| Compound | Space group | Case | Method | Result |
|---|---|---|---|---|
| ordered Cd₀.₂Zn₀.₈S₀.₈Te₀.₂ | R3m | Ga(Zn) center (site 3 of 4), dopant: Ga, 25% | PBE | lattice parameter along the a axis 4.094 Å; lattice parameter c 49.31 Å; ⟨d⟩ from the doped site to its 4 NNs 2.434 Å; per-atom volume change ΔV/V_0 4.081 % |
| Nb₂TaK₃O₉ | Amm2 | - | r2SCAN | lattice parameter along the a axis 3.978 Å; unit-cell parameter b 17.07 Å; lattice parameter c 5.706 Å; density 5.382 g/cc; mean nearest-neighbour (NN) spacing 2.088 Å; mean K–neighbor distance (12 nearest neighbors) 2.838 Å |